crystal, space group, case, method, remark, result
pyrargyrite silver thioantimonite, -, "As atom occupying a Sb lattice site (As_{Sb}), 1 in 6", PET-OMat-S (machine-learned potential), -, substitutional energy 0.3 eV
nickel dioxide, I4/m, "(110) surface, 20.0 Å film", DFT (LDA), doubtful: it includes the strain energy of another functional's geometry, surface energy 1.0 J m⁻²
LiCo2, P6_3/mmc, "neutral Li-on-Co antisite defect (Li_{Co}) (site 1 of 2), 36-atom cell", DFT-PBEsol, -, density of electronic states g(E) within roughly 0.4 eV on either side of the Fermi level 0.971 states/eV per atom; spin polarization near EF -55.46 %; total spin moment per cell 33.53 Bohr magnetons; maximum local spin moment 1.644 Bohr magnetons
Co2PdNi, R-3m, "(11-20) surface, 6.4 Å film", DFT-PBEsol, -, work function Φ 4.7 eV